## MoN [Pnma]
r²SCAN results
longest Mo bond length in the first coordination shell: 2.228 angstrom